Computed values

According to HSE06 on r2SCAN+rVV10 geometries, a free-standing (100) slab of polar orthorhombic (Pca21) Hf0.5Zr0.5O2 with 6 cation layers (polar axis [001], Hf planes alternating with Zr planes, NH-for-O substitution at a coverage of 2 per 26 Å² on each surface) (remark: not checked against measurements; the bare film is only metastable) has an energy change from the bare film (per O replaced by NH, taking up NH3 and giving off H2O, negative if favorable) of 1.021 eV.
At the PBEsol on HSE06 geometries level, Ga on Al's site next to Zr on Al's site in α-Al2O3 (R-3c) (charge 0, spin 1/2, about C1 symmetry, nucleus: O with 3 Al at 1.82 to 1.94 Å and 1 Zr at 2.09 Å, 2.09 Å from the atom with the most spin) (remark: this charge is never the stable one) shows an isotropic ¹⁷O hyperfine coupling a of 2.19 MHz, an axial ¹⁷O hyperfine coupling b (A∥ = a + 2b) of -5.30 MHz, a quadrupole coupling eQVzz/h of ¹⁷O of -2.60 MHz and a net spin on the atom (in its Voronoi cell) of 0.064 electrons.
At the LAK ΔSCF on r2SCAN geometries level, a metal with a share of the trapped electrons at interstitial H (charge -1; with two electrons trapped on metals) in amorphous gallium-zinc oxide (1:2 Ga:Zn) (remark: not checked against measurements; a learned potential made the glass; without the cell's charged background, about 0.2 eV higher per unit of positive charge; some sites may ionize in a larger cell; some sites aren't minima in HSE06; most sites include a lasting rearrangement of the glass; most sites are probably less stable than at charge +1) shows a core-level Ga 2p binding-energy shift (relative to its element's mean in the defect-free film, mean over 18 sites where that is Ga) of -0.70 eV, a core-level Ga 2p binding-energy shift (relative to its element's mean in the defect-free film, lowest of 18 sites where that is Ga) of -1.29 eV and a core-level Ga 2p binding-energy shift (relative to its element's mean in the defect-free film, highest of 18 sites where that is Ga) of 0.09 eV.
At the r2SCAN meta-GGA level, Mn substituting for Al at the Σ9 (221)[1-10] symmetric tilt grain boundary in CsCl-type RuAl (one solute atom per 0.80 nm²) (remark: not checked against measurements; the fracture surfaces are metastable) shows a Rice-Wang change in the work of separation per solute atom (negative if embrittling) (solute at its most stable site on either fracture surface) of 0.05 eV, a change in the work of separation per area (solute at its most stable site on either fracture surface) of 0.01 J/m² and a free-surface segregation energy from a substitutional site in bulk RuAl (negative if bound) (solute at its most stable site on either fracture surface) of 0.02 eV.
According to rev-vdW-DF2, Al(CH3)2 adsorbed on the CH3-precovered (6.6 nm⁻²), Al/Co-terminated CoAl(110) surface (in-plane cell area 0.91 nm²) (remark: this method missed its lab check on clean surfaces; the layer rearranges into a higher form than its reference, and a lower one may exist; an adsorbed state may be short-lived) has a formation energy (against Al(s), CH4(g) and H2(g)) of 0.58 eV and a change in adsorption energy from the clean surface (positive if weaker) of 0.65 eV.
According to HSE06 hybrid DFT, a Si dangling bond (backed by three O) with added NH2 near the interface of SiO2 on Si0.75Ge0.25(001) strained to Si (z = 3.6 Å into amorphous SiO2, with z = 0 at interface 2) (remark: one site in one model; shallow levels aren't counted; a lower structure may be missing) has a stable charge across the gap of Si0.75Ge0.25 of 0.00 e.
At the r2SCAN+rVV10 level, the band of the Si-O stretch of OH bonded to Si (3 modes per cell) at the reacting site before the step O-H* + SiMe3(NMe2) → O-SiMe3* + HNMe2 on α-quartz SiO2(0001) with 9.7 geminal silanols per nm² (1.4 nm² cell) (remark: such values missed their lab check in r2SCAN+rVV10; less sure, as it couples to atoms that were held) shows a harmonic wavenumber (intensity-weighted mean) of 925 cm-1 and a harmonic wavenumber with D in place of H of 924 cm-1.
At the r2SCAN+rVV10//rev-vdW-DF2 level, the reaction SiH(CH3)3* → SiH(CH3)2* + CH3* on Ir(111) precovered with 1.9 hfac per nm² (1.61 nm² cell, hfac: hexafluoroacetylacetonate) (remark: the same calculation in rev-vdW-DF2 missed its lab check on clean surfaces' barriers; the barrier may be too high, as the path starts above the reactants' lowest state; further bonds break past the saddle) shows an activation barrier from the adsorbed reactant of 2.28 eV and an energy of the transition state relative to the gas-phase reactant of 1.13 eV.